Computed values

Within r²SCAN, triclinic CuFeMgO6Ru (P1, #1) is found to have a formation energy of -1.51 eV/atom.